Q: What does r2SCAN shifted to the HSE06 gap give for CsNa2PuF6 (R3)?
A: The absorption threshold for vertical transitions at α = 1 μm⁻¹ is 6.23 eV, the calculated absorption threshold measured from the band-gap energy is 2.45 eV, the absorption threshold for vertical transitions at α = 10 μm⁻¹ is 6.79 eV, the optical absorption coefficient for vertical transitions at a wavelength of 589 nm is 0.00 per μm and the ideal solar cell efficiency for a 0.5 μm thick absorber with direct absorption only is 0.1 %.